First-principles data

compound & space group & case & theory & remark & result \\
\hline
amorphous In-Ga-O with In:Ga = 1:5 & - & O atom (bonded to 3 Ga; 2.55 Å from the defect) at interstitial H (charge +1; as a hydroxyl; nearest metals Ga at 2.4 Å, Ga at 2.5 Å, In at 2.5 Å, Ga at 2.8 Å and Ga at 2.9 Å) & r²SCAN & such values missed their lab check; a learned potential made the glass & ¹⁷O QCC (C_Q) 5.65 MHz; electric-field-gradient (EFG) asymmetry η 0.15 \\
vacuum-separated HfO2 (111) slab containing 2 cation layers and constructed from the monoclinic structure (space group P21/c) & - & uncovered surfaces & PBEsol on r²SCAN+rVV10 geometries & not checked against measurements & surface formation energy (mean of both faces) 1.37 J m-2; ΔE vs. bulk monoclinic (P21/c) 1039.5 meV per cation; magnitude of the vacuum-level offset between the two faces 0.00 eV \\
LiPd & No. 187 & DFT-r2SCAN optimised crystal structure & r²SCAN & - & Sharvin conductance per unit area through the (0001) plane 0.257 ×10¹⁵ S/m²; Sharvin conductance per unit area through the (10-10) plane 0.722 ×10¹⁵ S/m²; Sharvin conductance per unit area through the (11-20) plane 0.768 ×10¹⁵ S/m²; Sharvin conductance per unit area through the (10-11) plane 0.649 ×10¹⁵ S/m² \\
organosilicate glass (SiCOH) with one methyl group to each Si (modelled as Si22C22O33H66) & - & reaction Si-O + HCl → Si-Cl + H-O of one molecule with one Si-O bond, at one 1.61 Å bond picked as typical, with the attacked Si bonded to 3 O and 1 C, and the leaving O to 2 Si at an angle of 149° to the bond & r²SCAN on r²SCAN+rVV10 geometries & barely checked against measurements; the glass is a bond-switching model; probably about 0.2 eV too low, to judge by coupled cluster on molecules & transition-state energy relative to the gas-phase molecule and pristine glass 1.54 eV; E_TS − E(lowest state of the molecule beside the bond) 1.82 eV \\
IGZO & No. 10 & Ag dopant on a Ga site (Ag_Ga), Ga and Zn ordered in rows, charge +1, spin 1/2, about Cs symmetry, nucleus: O with 2 Ga at 1.89 to 1.91 Å and 1 Zn at 2.02 Å, 2.62 Å from the atom with the most spin, mean of 2 alike & HSE06 & - & oxygen-17 hyperfine interaction tensor eigenvalue closest to zero 2.18 MHz; ¹⁷O HFC principal value A_ii (second largest in magnitude) 2.45 MHz; principal component of A(¹⁷O) with the largest absolute value -14.7 MHz; core-polarization contribution to the ¹⁷O isotropic hyperfine coupling constant 4.46 MHz \\
otherwise clean GaN(10-10) under +3.0% in-plane strain & - & reaction CH3* + H* → CH4(g) (recombinative desorption) at two bonded surface atoms (Ga-CH3 and N-H), surface supercell of 1.40 nm² & r²SCAN+rVV10 & - & transition-state interatomic distance of the C–H bond made in the reaction 1.37 angstrom; R(Ga-C) in the transition-state geometry, bond broken 2.21 angstrom; R(N-H) in the transition-state geometry, bond broken 1.46 angstrom; lower bound on the magnitude of the imaginary frequency at the transition state 1483 cm^-1 \\
pair of neutral F and Zn atoms in vacuum & - & lowest-energy state found, with respect to the isolated atoms & scalar-relativistic LDA & not checked against measurements & interatomic potential at 1 Å 33.17 eV; interatomic potential at 1.1 Å 17.19 eV; interatomic potential at 1.2 Å 7.667 eV; interatomic potential at 1.3 Å 2.130 eV; interatomic potential at 1.4 Å -0.989 eV; interatomic potential at 1.5 Å -2.657 eV \\
diffusion of the Rh vacancy in bulk CsCl-type RhAl & - & - & RPBE & not checked against measurements & diffusion barrier 3.20 eV \\
4H-SiC(0001), with one H on each top Si atom & - & reaction Si-H* + HfCl4 → Si-HfCl3* + HCl (ligand exchange on a hydrogen-ended surface), surface supercell of 0.98 nm² & r²SCAN+rVV10 & on the hexagonally stacked one of this polytype's two terraces & Bader charge of the reacting Si atom at the transition state 1.73 e; Bader charge of the reacting H atom at the transition state 0.24 e; Bader charge of the reacting Hf atom at the transition state 2.27 e; Bader charge of the reacting Cl atom at the transition state -0.36 e \\
gaseous PH(NHMe) & - & name: hydrido(methylamido)phosphorus & ωB97M-V//ωB97X-D3(BJ) & not checked against measurements & AEA 0.65 eV \\
Si32P4O74 supercell representing PSG with Si/P = 8 & - & reaction P-O + H2O → P-OH + H-O of one molecule with one P-O bond, at one 1.56 Å bond chosen for a low-energy saddle point, where the P under attack has 4 O neighbours and the leaving O has 1 P and 1 Si, its other bond lying at 153° to this one & rev-vdW-DF2 on r²SCAN+rVV10 geometries & barely checked against measurements; the glass is a bond-switching model; other bonds change too; probably about 0.2 eV too low, to judge by coupled cluster on molecules; the highest of 2 saddles; the H passes by way of another atom; a higher saddle may lie on the way & transition-state energy relative to the gas-phase molecule and pristine glass 0.82 eV; E_TS − E(lowest state of the molecule beside the bond) 1.20 eV \\
Pb-substituted polar orthorhombic Hf0.5Zr0.5O2 with Pb on 9.38% of cation sites and 4.69% of the O sites vacant to compensate it & - & σ = 0, one Zr15Hf14Pb3O61 SQS supercell, coherent polarization reversal with polar/spacer layer exchange & PBEsol & the same calculation in r2SCAN+rVV10 missed its lab check; real films switch at far lower fields & homogeneous-switching coercive field from the path's steepest slope, forward 6.5 MV/cm; intrinsic E_c from the steepest slope of the path (backward) 2.1 MV/cm \\
α-silicon nitride & No. 159 & K dopant on a Si site (K_Si), substitutional on Wyckoff letter c (multiplicity 6), nitrogen coordination number 4, mean neighbour distance 1.74 Å & HSE06 & the host's gap may be too narrow & acceptor level (0/-1) above E_v 1.20 eV; acceptor level (0/-1) below E_c 4.93 eV; transition level (-1/-3) above E_v 3.35 eV; transition level (-1/-3) below E_c 2.78 eV \\
platinum & No. 225 & migration of the H interstitial, ignoring quantum-mechanical tunneling & r²SCAN + harmonic transition-state theory & this method missed its lab check on activation energies; run without spin, though r2SCAN would give the crystal moments; rough, as the barrier is comparable to kT & log10 of the diffusion coefficient in m²/s at 100 °C -8.0; log10 of the diffusion coefficient in m²/s at 400 °C -7.6; log10 of the diffusion coefficient in m²/s at 800 °C -7.4; diffusion activation energy Q (from the slope of the Arrhenius plot at 400 °C) 0.06 eV; log₁₀ of the diffusivity prefactor in m²/s at 400 °C -7.1 \\
the gas-phase ion-pair formation e⁻ + HfF(NMe2)3 → HfF(NMe2)2⁺ + NMe2⁻ + e⁻ & - & - & PBE0-D3(BJ)//ωB97X-D3(BJ) & not checked against measurements & thermochemical threshold E_th(0 K) 9.50 eV \\
adsorbed Cp layer on the Si-terminated TaSi2(10-12) surface & - & A = 2.04 nm² & rev-vdW-DF2 & - & WF at 3.9 per nm² 4.14 eV; q_Bader per adsorbate (average, 3.9 nm⁻²) -0.73 e; WF at 4.9 per nm² 4.00 eV; q_Bader per adsorbate (average, 4.9 nm⁻²) -0.83 e \\
hydroxylated monoclinic ZrO2(-111), with 4.5 bridging OH per nm² & - & reaction [C4H8O]H* + Hf(NMe2)4 → [C4H8O]Hf(NMe2)3* + HNMe2 (Hf(NMe2)4 = tetrakis(dimethylamido)hafnium) at a full inhibitor layer of butanal (bound by butanal + H* → C4H9O*; 3.0 per nm²), less one molecule per cell,, 1.33 nm² cell & ωB97M-V//r²SCAN+rVV10 & not checked against measurements; an unconfirmed saddle & apparent barrier (transition state vs. separated reactants) -0.93 eV; E_a from the adsorbed state 1.57 eV \\
gaseous CH2=CHCN & - & name: acrylonitrile & B2GP-PLYP-D3(BJ)//ωB97X-D3(BJ) & more diffuse functions might bind the anion more; the ion is at best metastable; a dipole-bound anion wouldn't show in this basis & AEA -0.08 eV \\
bare rutile SnO2(110) & - & O atom (in ClMoO2; bonded to Mo, and to Sn of the surface) of the adsorbed product of the step MoO2Cl2 → MoO2Cl* + Cl*, coverage 0.78 per nm² & PBEsol ΔSCF on r²SCAN+rVV10 geometries & its lab check passed, but had no case like this; the product may have lower forms; less sure, as electrons probably drifted into a level that the hole pulls down & O 1s XPS peak position on a binding-energy scale zeroed at the adsorbate-free surface's vacuum level and calibrated with one measured line 537.09 eV; O 1s binding energy shift relative to the substrate peak 0.26 eV \\
the gas-phase reaction SbF3 + NH3 → SbF2(NH2) + HF & - & - & PBE0-D3(BJ) & - & magnitude of the imaginary frequency at the transition state 557 cm^-1; r‡(N···H), breaking 1.286 angstrom; r‡(Sb···F), breaking 2.429 angstrom; F-H distance of the forming bond at the TS 1.134 angstrom; Sb-N distance of the forming bond at the TS 2.104 angstrom \\
amorphous 1:3:2 indium-gallium-zinc oxide & - & O atom (bonded to 2 Ga and 1 Zn; 3.07 Å from the defect) at an O vacancy (charge 0; the missing O was bonded to 2 Ga and 1 Zn; nearest metals Ga at 1.5 Å, Ga at 1.8 Å, Zn at 2.7 Å, Ga at 3.4 Å and Zn at 3.5 Å) & HSE06 on r²SCAN geometries & such values missed their lab check; a learned potential made the glass & ¹⁷O QCC (C_Q) -3.01 MHz \\
polar orthorhombic (Pca21) ZrO2 with Ce on 3.12% of the cation sites & - & stress-free, one quasi-random Zr31CeO64 cell & HSE06 on r²SCAN+rVV10 geometries & not checked against measurements & calculated band-gap energy (counting any defect levels) 4.03 eV \\
bond cleavage in CH3C(CH3)N* yielding CH3C(CH2)N* + H* on ε-TaN(10-11) terminated by N atoms & - & - & harmonic transition-state theory on optB88-vdW//rev-vdW-DF2 & the same calculation in rev-vdW-DF2 missed its lab check on barriers & log10 k_fwd (s⁻¹) at 200 °C 6.1; log10 k_fwd (s⁻¹) at 300 °C 7.3; log10 k_fwd (s⁻¹) at 400 °C 8.1; log10 of the reverse reaction rate per site in s⁻¹ at unit coverages and 300 °C -1.9 \\
amorphous 2:1:1 indium-gallium-zinc oxide & - & O atom (bonded to 1 In, 2 Ga and 1 Zn; 3.95 Å from the defect) at interstitial H (charge -1; as H on metal; nearest metals Ga at 1.6 Å, In at 2.1 Å, Ga at 2.9 Å, Ga at 3.3 Å and Ga at 3.7 Å) & HSE06 on r²SCAN geometries & such values missed their lab check; a learned potential made the glass; usually not the lowest form at this charge; includes a lasting rearrangement of the glass & ¹⁷O QCC (C_Q) 3.07 MHz \\